Simulation summary

| Compound | Symmetry | Functional | Result |
|---|---|---|---|
| MnIn3Br5 | I4/mcm | r2SCAN+U+rVV10 | T_N 7.2 K; magnetic ordering temperature in the mean-field approximation 11 K; Curie–Weiss θ -11 K; width of the magnon spectrum 1.1 meV; maximum magnon propagation speed 0.63 km s⁻¹; min. magnon speed 0.49 km s⁻¹ |
| Cs3Rb3AlF8 | R-3m | r2SCAN meta-GGA | Rb quadrupolar coupling constant C_Q (absolute value) 22.3 MHz; highest nuclear quadrupole resonance frequency of rubidium 11.1 MHz; electric field gradient (EFG) V_zz at aluminum nuclei 0.08 ×10²¹ V/m²; asymmetry parameter of the electric field gradient at Al 0.00; Al quadrupolar coupling constant C_Q (absolute value) 0.282 MHz; highest nuclear quadrupole resonance frequency of aluminum 0.085 MHz |
| PdPt8In2 | Immm | r2SCAN meta-GGA | reflectance at a wavelength of 450 nm 61 %; reflectance at a wavelength of 550 nm 66 %; reflectance at a wavelength of 633 nm 68 %; reflectance at a wavelength of 650 nm 68 % |
| FrAcSe2 | R-3m | r2SCAN+rVV10 | effective hole mass parallel to the ab plane 1.3 m_0; m_h* (∥ c) 1.8 m_0 |
| Ba2TeBr2 | P-3m1 | r2SCAN+rVV10 shifted to the HSE06 gap | long-wavelength refractive index 2.02; optical permittivity ε_opt 4.09; n(589 nm) 2.11; Δn(λ → ∞) 0.036; Δn(589 nm) 0.047; Abbe number V_d 16 |
| SrCaZnSbAs | Cmc21 | r2SCAN+rVV10 | mean Bader basin volume V_Bader of Sr 21.5 Å³; mean Bader basin volume V_Bader of Ca 14.3 Å³; mean Bader basin volume V_Bader of Zn 17.8 Å³; mean Bader basin volume V_Bader of Sb 43.5 Å³; mean Bader basin volume V_Bader of As 39.4 Å³ |
| Ta5Mn | P4/mmm | r2SCAN meta-GGA | CIELAB lightness 79; a* value 1; CIE 1976 b* coordinate 2; metric chroma C*_ab 2 |
| ZrTi2ZnC | P4/mmm | r2SCAN meta-GGA | reflectance at a wavelength of 450 nm 50 %; reflectance at a wavelength of 550 nm 53 %; reflectance at a wavelength of 633 nm 49 %; reflectance at a wavelength of 650 nm 49 % |